Computed values

| compound | system | theory | remark | VBM depth below vacuum [eV] |
|---|---|---|---|---|
| cadmium iodide | 2D sheet | PBEsol | - | 6.30 |
| BiSbS3 | sheet | rSCAN | doubtful | 6.42 |
| BiSbSeTe2 | 2D sheet | HSE03 | doubtful | 5.44 |
| MgB2H8 | 2D sheet | r2SCAN | - | 8.97 |
| HfSnS2Se2 | 2D sheet, biaxial strain ε∥ = +3% | HSE06 | - | 6.55 |
| MoSTe | 2D sheet, uniaxial ε = +1% along the shortest lattice translation | PBEsol | doubtful | 5.78 |
| bismuth telluride | 2D sheet | PBEsol | - | 5.42 |
| gallium telluride | 2D sheet | PBEsol | - | 5.34 |
| cobalt chloride | 2D sheet, in-plane uniaxial ε = +2%, ⊥ shortest lattice translation, other dimensions kept constant | PBE+U | - | 7.46 |
| Hf3S4Se2 | 2D sheet, uniaxial strain of -0.5% in the sheet plane, transverse to the shortest primitive vector | PBE0@PBE | - | 6.81 |
| zirconium tin sulfide (ZrSnS4) | 2D sheet, uniaxial strain of +1.6% in the sheet plane, transverse to the shortest primitive vector | LDA | - | 6.74 |
| chromium(III) oxychloride | 2D sheet | HSE06 | - | 7.58 |
| aluminum iodide | 2D sheet | r2SCAN | - | 6.47 |
| ordered WSe1.5S0.5 | 2D sheet | HSE06 | doubtful | 5.76 |
| bismuth indium telluride (BiInTe3) | 2D sheet | rSCAN | doubtful | 4.64 |
| Al2BN3 | sheet, -2% biaxial strain in its plane | PBEsol | - | 5.39 |